gaseous Zn(EtCp), name: (ethylcyclopentadienyl)zinc; ωB97X-D3(BJ); ZPE: 3.817 eV
gaseous Mo(O)EtCl, name: chloro(ethyl)oxomolybdenum; ωB97X-D3(BJ) (remark: a ground state's spin is unsure); ZPE: 1.845 eV
gaseous ScCl3(PH3), name: trichloro(phosphine)scandium; ωB97X-D3(BJ); ZPE: 0.847 eV; lowest harmonic vibrational wavenumber: 43 cm-1; ω_max (harmonic): 2541 cm-1
gaseous ZrO(OH)⁺, singlet, cation of: hydroxooxozirconium; ωB97X-D3(BJ); ZPE: 0.440 eV
gaseous Mo(vinyl)F5⁺, doublet, rearranged, cation of: pentafluoro(vinyl)molybdenum; ωB97X-D3(BJ); ZPE: 1.492 eV
gaseous SiBrI3⁻, doublet, anion of: bromotriiodosilane; ωB97X-D3(BJ); ZPE: 0.093 eV; lowest harmonic vibrational wavenumber: 36 cm-1; ω_max (harmonic): 396 cm-1
gaseous CBrI⁺, doublet, cation of: bromoiodomethylene; ωB97X-D3(BJ); ZPE: 0.107 eV
gaseous Ge(CH2SiMe3)Cl3⁻, doublet, anion of: trichloro(trimethylsilylmethyl)germane; ωB97X-D3(BJ); ZPE: 3.870 eV
gaseous AlMe2(NCO)⁺, doublet, cation of: (isocyanato)dimethylaluminium; ωB97X-D3(BJ); ZPE: 2.275 eV
gaseous CuH(hfac)⁺, singlet, rearranged, cation of: (hexafluoroacetylacetonato)hydridocopper; ωB97X-D3(BJ); ZPE: 2.167 eV
gaseous BFCl⁻, singlet, anion of: chlorofluoroboron; ωB97X-D3(BJ); ZPE: 0.110 eV
gaseous Mo(C4H6)(CO)4, name: (butadiene)tetracarbonylmolybdenum; ωB97X-D3(BJ); ZPE: 3.343 eV
gaseous SbFBr2, name: dibromofluoroantimony; ωB97X-D3(BJ); ZPE: 0.099 eV
gaseous AlCl2(PH3)⁺, singlet, cation of: dichloro(phosphine)aluminium; ωB97X-D3(BJ); ZPE: 0.854 eV; lowest harmonic vibrational wavenumber: 36 cm-1; ω_max (harmonic): 2565 cm-1
gaseous Bi(OtBu)3, name: tris(tert-butoxo)bismuth; ωB97X-D3(BJ); ZPE: 10.307 eV
gaseous Mo(O2CH)2, name: bis(formato)molybdenum; ωB97X-D3(BJ); ZPE: 1.307 eV
gaseous GeMe2(SiH3)⁺, singlet, cation of: dimethyl(silyl)germanium; ωB97X-D3(BJ); ZPE: 2.663 eV
gaseous CO, name: carbon monoxide; ωB97X-D3(BJ); ZPE: 0.139 eV; harmonic frequency: 2240 cm-1
gaseous HfCp(OMe)3⁻, doublet, anion of: (cyclopentadienyl)trimethoxohafnium; ωB97X-D3(BJ) (remark: the ion is at best metastable); ZPE: 5.622 eV
gaseous N2H, name: diazenyl radical; ωB97X-D3(BJ) (remark: the neutral has a lower form); ZPE: 0.370 eV
gaseous Rh(MeCp), name: (methylcyclopentadienyl)rhodium; ωB97X-D3(BJ); ZPE: 3.027 eV
gaseous La(OH)2, name: dihydroxolanthanum; ωB97X-D3(BJ); ZPE: 0.663 eV; lowest harmonic vibrational wavenumber: 108 cm-1; ω_max (harmonic): 3979 cm-1
gaseous PdCl2(PMe3)⁻, doublet, anion of: dichloro(trimethylphosphine)palladium; ωB97X-D3(BJ); ZPE: 3.168 eV
gaseous TaEtCl2⁺, doublet, rearranged, cation of: dichloro(ethyl)tantalum; ωB97X-D3(BJ); ZPE: 1.801 eV